{"compound": "interstitial H near Si₃N₄ on polar Al₀.₂₅Ga₀.₇₅N faces", "system": "1.4 Å into the amorphous Si3N4 from interface 1, the metal face, (0001), of Al0.25Ga0.75N against Si3N4, bonded to 1 N at charge +1, bonded to 1 Si at charge -1", "method": "HSE06 hybrid DFT", "remark": "one site in one model; the defect moves or rebonds away from this site; this method missed its lab check; includes rebonding", "ΔQ between the relaxed geometries of charge states +1 and -1 [amu^½ Å]": 7.1}
{"compound": "monoclinic hafnium(IV) oxide", "space_group": "P2₁/c, no. 14", "system": "S_O center, on O bonded to 3 Hf at 2.08 Å on average, magnetization 0 μB per cell at charge +2 and 1 μB per cell at charge +1", "method": "HSE06 hybrid DFT", "remark": "it has rearranged away from the named sites; one charge is never the lowest (negative U)", "mass-weighted atomic displacement between the relaxed +2 and +1 charge states [amu^½ Å]": 4.21, "largest shift in atomic position between the relaxed +2 and +1 charge states [Å]": 0.40}